DFT results

Task: estimate the HSE06 hybrid DFT result for In incorporated on the C sublattice in zinc-blende carborundum (charge state +1, 2 unpaired electrons) (remark: rough, as its electronic state depends on the k-points).
Answer: In self-force constant along the softest principal axis 15.3 eV/Å², on-site force constant of In along the intermediate principal axis 15.3 eV/Å² and on-site IFC of In (stiffest axis) 24.4 eV/Å²

Task: estimate the r²SCAN on HSE06 geometries result for B on Si's site next to interstitial Na in alpha-quartz SiO2 in P3221 (charge +1, spin 1/2, about C1 symmetry, nucleus: Na with 6 O at 2.20 to 2.62 Å, part of the defect, 2.26 Å from the atom with the most spin) (remark: not fully relaxed; the isotropic part lacks core polarization).
Answer: isotropic ²³Na HFCC -4.88 MHz and ²³Na dipolar hyperfine coupling T (A∥ = a_iso + 2T) 0.81 MHz